Calculated properties

Task: estimate the LDA result for Hf3S5Te (Cm, #8) (remark: doubtful: it includes the strain energy of another functional's geometry).
Answer: formation enthalpy -1.54 eV atom⁻¹